VAlO$_{3}$ (space group P6$_{3}$/mmc) | MACE-MPA-0 (machine-learned potential) | shear modulus (Hill average): 80.37 GPa | Young's modulus (Hill average): 210.3 GPa | elastic constant C11: 280.6 GPa | elastic constant C12: 164.8 GPa | elastic constant C13: 121.2 GPa | elastic constant C33: 276.8 GPa
Sn$_{3}$Ge$_{2}$Si$_{3}$ (space group P3m1) | GFN1-xTB (tight binding) | shear modulus (Hill average): 18.13 GPa | Young's modulus (Hill average): 49.39 GPa | elastic constant C11: 79.33 GPa | elastic constant C12: 49.63 GPa | elastic constant C13: 42.22 GPa | elastic constant C33: 112.8 GPa
Li2HgSiS3Se (space group Cm) | MACE-MPA-0 (machine-learned potential) | shear modulus (Hill average): 17.32 GPa | Young's modulus (Hill average): 44.79 GPa | Poisson's ratio (Hill average): 0.293 | longitudinal speed of sound in a polycrystal: 3.873 km/s | transverse speed of sound in a polycrystal: 2.096 km/s | elastic Debye temperature: 248.6 K
CdBeZn$_{2}$S$_{4}$ (space group I$\bar{4}$2m) | PET-OMat-S (machine-learned potential) | shear modulus (Hill average): 33.75 GPa | Young's modulus (Hill average): 87.16 GPa | elastic constant C11: 102.5 GPa | elastic constant C12: 56.53 GPa | elastic constant C13: 54.45 GPa | elastic constant C33: 91.48 GPa
chalcopyrite copper aluminum disulfide | PET-OMAD-S (machine-learned potential) | shear modulus (Hill average): 32.93 GPa | Young's modulus (Hill average): 87.77 GPa | elastic constant C11: 113.2 GPa | elastic constant C12: 73.29 GPa | elastic constant C13: 74.69 GPa | elastic constant C33: 114.9 GPa
IrPtNi$_{2}$Al$_{4}$ (space group I4mm) | PET-OMat-S (machine-learned potential) | shear modulus (Hill average): 54.63 GPa | Young's modulus (Hill average): 148.6 GPa | elastic constant C11: 260.2 GPa | elastic constant C12: 100.7 GPa | elastic constant C13: 169.2 GPa | elastic constant C33: 192.8 GPa
Zn$_{4}$SSe$_{2}$Te (space group R3m) | Stillinger-Weber (force field) | shear modulus (Hill average): 36.11 GPa | Young's modulus (Hill average): 95.32 GPa | elastic constant C11: 153.4 GPa | elastic constant C12: 71.66 GPa | elastic constant C13: 55.56 GPa | elastic constant C33: 128.1 GPa
K₅RbP₂ (space group P3m1) | DFT-PBEsol | shear modulus (Hill average): 6.94 GPa | Young's modulus (Hill average): 18.11 GPa | elastic constant C11: 26.22 GPa | elastic constant C12: 14.57 GPa | elastic constant C13: 5.90 GPa